RuRh3In4 (No. 123) was studied in r2SCAN+rVV10, where its total magnetic moment per atom equals 0.0 μ_B/atom.
Within r²SCAN, a (102)-oriented surface of TaW2Si6 (No. 139) is found to have an electron work function of 5.0 eV.